Within HISS, Mo on Ti's site in rutile TiO2 in P42/mnm (net spin 1 μB at charge +1 and 2 μB at charge 0) (remark: depends on the cell's size; the host also self-traps holes; such barriers missed their lab check, and real ones can be far lower) is found to have a classical h⁺ capture barrier (CCD curve crossing, q$_{initial}$ = 0) of 1.25 eV and a Marcus barrier for hole capture in charge state 0 of 0.75 eV.
P on N's site next to Sc on Ga's site in wurtzite GaN in P63mc (net spin 1 μB at charge +1 and 0 μB at charge 0) was studied in r²SCAN (remark: the pair isn't bound at some charges; one charge would lose its carrier to a band; such barriers missed their lab check, and real ones can be far lower), where its classical h⁺ capture barrier (CCD curve crossing, q$_{initial}$ = 0) equals 0.08 eV.